Simulation summary

Crystal, Symmetry, System, Method, Volume [Å³ per atom]
BaInAu2Zn, I-4m2, -, optB86b-vdW, 25
BaAu3In, I4mm, -, PET-MAD-S 1.6 (machine-learned potential), 25
Te2O2I7Br, P1, -, rVV10, 38
Zr2AlB6, R-3m, -, PET-OMAD-S (machine-learned potential), 10
Co3CuN, Pm-3m, -, DFT (PBEsol), 10
IrIn2, I4/mcm, -, HSE06 hybrid DFT, 20
Mg2Pd3As, C2/m, -, SOGGA11, 16
RbLiZnF6, P312, -, DFT (PBEsol), 15
BaTa2O6, P-31m, -, TPSS, 16
KAgTl2O2, Cm, -, r2SCAN+D3(BJ)-ATM, 21
Ga4NP3, Pmm2, -, PET-MAD-S 1.6 (machine-learned potential), 18
Mg3Zn3S2Se4, Cm, +2% uniaxial strain parallel to [010], r2SCAN meta-GGA, 23